DFT results

[PBE0-D3(BJ) on r2SCAN+rVV10 geometries] amorphous Si2N2O, one Ne atom, at one cell's lowest site, centred 2.73 Å from the nearest atom of the undisturbed glass, closest contact Ne to N 2.76 Å (remark: not checked against measurements; a learned potential made the glass): solution energy E_sol (gas-phase reference, negative = bound) = 0.02 eV
[transition-state theory on ωB97M-V//r2SCAN+rVV10] a-Al2O3 with a surface OH coverage of 7.2 per nm², H2O adsorbed on a full inhibitor layer of bis(dimethylamino)dimethylsilane (bound by SiMe2(NMe2)2 + H* → SiC4H12N* + C2H7N; 1.8 per nm²), simulation cell cross-section 1.11 nm² (remark: r2SCAN+rVV10 missed its lab check on layers' densities and losses; one patch of a glass that a learned potential made; the slab has a lower form): molecular desorption activation energy from the local Arrhenius slope at 250 °C = 0.76 eV, log10[k_des,mol (s⁻¹)] at 150 °C = 7.9, log10[k_des,mol (s⁻¹)] at 250 °C = 9.7, log10[k_des,mol (s⁻¹)] at 350 °C = 10.8, log10[k_des,mol (s⁻¹)] at 450 °C = 11.6
[PBE0-D3(BJ)//ωB97X-D3(BJ)] gas-phase dissociative ionization e⁻ + AlH(SMe) → Al(SMe)⁺ + H + 2 e⁻ (remark: not checked against measurements): thermodynamic threshold (T = 0 K) = 9.95 eV
[r2SCAN] amorphous In-Ga-O with In:Ga = 1:5, O atom (bonded to 3 Ga; 2.52 Å from the defect) at an O vacancy holding two H (charge +2; as one H on metal and a hydroxyl; the missing O was bonded to 3 Ga; nearest metals Ga at 2.0 Å, Ga at 2.2 Å, Ga at 2.6 Å, Ga at 3.2 Å and Ga at 3.4 Å) (remark: not checked against measurements; a learned potential made the glass; without the cell's charged background, about 0.2 eV higher per unit of positive charge; with the core hole its sign may differ): initial-state O 1s core-level shift (CLS) from the mean O binding energy in the defect-free film = 0.62 eV, O 1s BE shift (initial state only, same atom, defective minus pristine) = 0.56 eV
[r2SCAN+rVV10] α-cristobalite SiO2(101) with 4.9 single silanols per nm², loss peak (mostly the O-H stretch of weakly hydrogen-bonded OH bonded to Si) in the infrared difference spectrum (after less before, reacting groups only, field normal to the surface, 20 cm-1 line width) of the step O-H* + HfCl4 → O-HfCl3* + HCl, 1.6 nm² cell (remark: not checked against measurements; the product may have lower forms): lost infrared intensity, normalised to one cell and quoted for a single line of matching height = 36 km/mol
[HSE06 on r2SCAN geometries] Ga interstitial in amorphous SiBCN with an H content of 8%, net charge +1, Fermi energy at midgap, cell average over ground-state sites (remark: not checked against measurements; the glass is a bond-switching model; the guest binds to a flaw of the glass in some cells; the glass settled further in some cells): solution energy with a gas-phase Ga atom as reference = -2.65 eV
[ωB97M-V without VV10//ωB97X-D3(BJ)] gaseous AlH2(vinyl), name: dihydrido(vinyl)aluminium (remark: not checked against measurements): average static electronic dipole polarizability = 8.18 Å^3
[r2SCAN] gamma''-NbNi3 (I4/mmm, #139), structure optimized with r2SCAN: average Fermi velocity = 4.91 ×10⁵ m/s
[DLPNO-CCSD(T)/CBS//B3LYP-D4 plus ωB97M-V/SMD solvation] breaking of the boron–oxygen bond of B(OH)F–OSi(OH)3, a molecular model of borosilicate glass, by the F⁻ anion in water, 3 added explicit waters, c(etchant) = 1 mol/L, along the associative path (remark: this method missed its lab check; rough, as its top isn't a saddle): ΔG‡ at 25 °C (maximum rise in G from the reactants or any prior minimum) = 97.8 kJ/mol, common logarithm of the transition-state theory (TST) rate per bond per second in 1 molar etchant at 25 °C = -4.3
[ωB97M-V//ωB97X-D3(BJ)] gas-phase dissociation Ni(MeCp) → Ni + MeCp (remark: not checked against measurements; unsure, as CCSD(T) disagrees): ΔE_diss(0 K) = 2.79 eV
[ωB97M-V//ωB97X-D3(BJ)] the gas-phase ion-pair formation e⁻ + SnH3(CF3) → SnH3⁺ + CF3⁻ + e⁻ (remark: not checked against measurements): thermodynamic threshold (T = 0 K) = 8.62 eV
[HSE06-D3(BJ)//r2SCAN+rVV10] (11-20)-oriented α-AlF3, reaction AlCl* + F* + HCl(g) → AlCl2* + HF(g) at a top Al atom (originally bonded to 5 F), 1.39 nm^2 surface supercell (remark: not checked against measurements; a state may be metastable): ligand-uptake reaction energy = 0.71 eV
[LAK on r2SCAN geometries] amorphous indium gallium zinc oxide with an atomic ratio of In:Ga:Zn = 1:1:4, H atom (neighbours Zn at 1.63 Å (which has 3 O), Ga at 1.85 Å (4 O); nearest O at 2.50 and 2.60 Å) at an O vacancy holding one H (charge -1; as H on metal; the missing O was bonded to 1 In, 1 Ga and 2 Zn; nearest metals Zn at 1.6 Å, In at 1.6 Å, Zn at 2.1 Å, Zn at 2.4 Å and Ga at 2.9 Å) (remark: such values missed their lab check, which had only other elements; a learned potential made the glass; it may ionize in a larger cell; metals trap two of the electrons, and in HSE06 such forms are almost never as stable as charge +1): electric quadrupole coupling constant C_Q of the ²H nucleus = 0.051 MHz, asymmetry ηQ of the quadrupole coupling tensor = 0.65
[detailed balance with unit sticking on rev-vdW-DF2] Zn(C2H5)2* on Ir(111) (remark: this method missed its lab check on binding energies; some starts fell apart, so it may be short-lived): base-10 logarithm of the desorption rate constant in s⁻¹ at 200 °C = -1.2, base-10 logarithm of the desorption rate constant in s⁻¹ at 300 °C = 2.2, base-10 logarithm of the desorption rate constant in s⁻¹ at 400 °C = 4.6
[PBE0-D3(BJ)//ωB97X-D3(BJ)] gaseous GeF(dmamp), name: (1-dimethylamino-2-methyl-2-propoxo)fluorogermanium (remark: not checked against measurements): ionization energy without geometry relaxation = 8.55 eV, IP_ad = 7.93 eV
[HSE06 on r2SCAN geometries] amorphous indium gallium zinc oxide with an atomic ratio of In:Ga:Zn = 3:2:1, O atom (bonded to 1 In, 1 Ga and 1 Zn at 1.82 to 2.07 Å), melt-quench model no. 2, without defects (remark: such values missed their lab check; a learned potential made the glass): ¹⁷O quadrupolar coupling constant C_Q = 3.94 MHz
[RPBE ΔSCF on r2SCAN+rVV10 geometries] Ru(0001), with a quarter layer of O in hcp hollows (2×2), C atom (in CO; bonded to O, and to Ru of the surface) of reacted W(CO)6 (split into C5O5W (on Ru) and CO (on Ru)), coverage 0.99 per nm² (remark: its lab check passed, but had no case like this; other products may be lower): C 1s core-level binding energy (CLBE, Fermi-level reference, aligned to one measured peak) = 285.47 eV
[r2SCAN-D4/SMD//B3LYP-D4 with no outer waters] aqueous half-reaction [PtCl3(OH)3]²⁻ + 2 H⁺ + 2 e⁻ ⇌ [PtCl3(OH)]²⁻ + 2 H2O (remark: the same calculation in ωB97M-V/SMD missed its lab check; the method's mean absolute error on like measurements is 0.26 V): E°_red (vs. SHE) = 0.84 V
[r2SCAN molecular dynamics] (100) silicon substrate, originally bare with buckled dimers in a p(2×2) pattern, that has taken up 3.4 × 10¹⁴ HF/cm², recoil ejection of SiF from the surface, SiF group with 3 Si–Si bonds to the solid and its Si at 1.51 Å below the outermost atom, launched as a whole with 8.667 eV along the outward normal, 1.18 nm² surface cell, T = 0 K, single trajectory: maximum displacement magnitude among slab atoms when the SiF has just cleared the surface = 1.10 Å
[transition-state theory on rev-vdW-DF2//r2SCAN+rVV10] clean molybdenum (110) surface, reaction Mo(CO)6 → Mo(CO)5* + CO* at a full inhibitor layer of butanethiol (bound by BuSH → C4H9S* + ½ H2; 5.9 per nm²), less one molecule per cell,, surface cell area 1.54 nm², p = 10 Pa (remark: not checked against measurements; a higher saddle may lie on the way; from a constrained structure, not a true saddle; the inhibitors move aside, over an unknown barrier; the product can fall back, so it assumes a further step that takes 1 s; with estimated vibrations): lg(r_net / s⁻¹) per site, competing pathways excluded, T = 150 °C = -0.7, lg(r_net / s⁻¹) per site, competing pathways excluded, T = 250 °C = -3.5, lg(r_net / s⁻¹) per site, competing pathways excluded, T = 350 °C = -5.4
[transition-state theory on rev-vdW-DF2//r2SCAN+rVV10] amorphous HfO2 with 6.7 OH per nm², pentakis(dimethylamido)tantalum adsorbed, 1.19 nm² cell, gas at 10 Pa (remark: not checked against measurements; a lower, reacted state exists; one patch of a glass that a learned potential made): log10 of the equilibrium site occupancy (fraction of sites) by the intact molecule at 250 °C, neglecting reactions = -6.4
[r2SCAN] BeSe (F-43m, #216), extrinsic stacking fault on (111), spacing between periodic images d = 48 Å (remark: not checked against measurements; a shift away from the gap comes only from the repetition): calculated BGN = -0.027 eV, VBM shift relative to the perfect crystal = 0.015 eV, ΔEc relative to the perfect crystal (positive = higher in energy) = 0.042 eV
[RPBE//rev-vdW-DF2] Ni2Si (Pnma), (001) surface, outer planes as cut: Ni/Si/Ni/Ni at depths of 0.0/0.6/1.0/1.9 Å, axes: 5.0 × 3.7 × 7.0 Å (remark: not checked against measurements): surface energy = 1.8 J/m²
[r2SCAN] low-density a-InGaZnO4 (ρ = 5.24 g/cm³), O atom (bonded to 1 In, 1 Ga and 1 Zn; 2.87 Å from the defect) at an O vacancy (charge +2; the missing O was bonded to 2 In, 1 Ga and 1 Zn; nearest metals Zn at 1.9 Å, Ga at 2.0 Å, In at 2.3 Å, In at 3.1 Å and In at 3.6 Å) (remark: such values missed their lab check; a learned potential made the glass; includes a lasting rearrangement of the glass): ¹⁷O quadrupolar coupling constant C_Q = 4.69 MHz, asymmetry ηQ of the quadrupole coupling tensor = 0.60